DFT-r2SCAN run on tetragonal Pd2 Sb1 Sn1 Sr1 (space group P4/nmm, tetragonal) finished: reflectance (450 nm) = 23 %, reflectance (550 nm) = 63 %, reflectance (633 nm) = 67 %, reflectance (650 nm) = 67 %